formula, symmetry, case, theory, remark, result
Sn3ZnO4 (tin zinc oxide), "Pmm2, orthorhombic", -1.5% biaxial strain in the (001) plane, PBE+D3(BJ), -, E_strained − E_unstrained 4.133 meV per atom; average of the two in-plane principal stresses (tension taken as positive) -2.390 GPa
MnAlO3 (manganese aluminum oxide), "P-1, triclinic", "+2.4% biaxial strain in the (001) plane, other dimensions held", PBE, -, net spin moment 0.00 μB per atom
NiCoSi4 (nickel cobalt silicide), "P4/mmm, tetragonal", -, PBE, -, formation energy -0.45 eV/atom
Mo3TiN4 (molybdenum titanium nitride), "R-3m, rhombohedral", -, PBEsol, -, atomic volume 9.7 A^3/atom
ZrTiNi2Si4 (zirconium titanium nickel silicide), "Pm, monoclinic", +4.5% biaxial strain in the (010) plane, LDA, -, density of states within about 0.2 eV of the Fermi energy 0.367 states/eV per atom; E_strained − E_unstrained 37.27 meV per atom; average of the two in-plane principal stresses (tension taken as positive) 9.206 GPa
Na14MnCoO9 (sodium manganese cobalt oxide), "P3, trigonal", -, PBE+U, -, formation energy -1.51 eV/atom
As1 Br1 Mn1 Ni1, "P3m1, trigonal", at 16 GPa, PBEsol, -, (V − V_0)/V_0 -16.04 %
ordered W0.5Mo0.5Te2, -, "freestanding sheet, +2% biaxial strain in its plane", MS2, -, calculated band gap 0.00 eV
Br1 In3 O4, "P4/mmm, tetragonal", -, PBEsol, doubtful, density of states within about 0.2 eV of the Fermi energy 0.028 states/eV per atom
ordered Cd0.5Hg0.5, "P-6m2, hexagonal", -, PBEsol, -, calculated density 11.72 g/cc; mean NN distance 2.994 Å; lattice parameter a 3.346 Å; c lattice constant 4.574 Å; mean distance d_avg of the 12 nearest atoms from the Hg site 3.170 Å
ordered Sc0.625In0.375N, "Pmm2, orthorhombic", +0.8% uniaxial strain along [010], r2SCAN, doubtful, harmonic mean of the directional hole effective masses 0.660 m_e
C1 N2 Nb2 V1, "P-3m1, trigonal", -, PBE, -, atomic volume 10.3 A^3/atom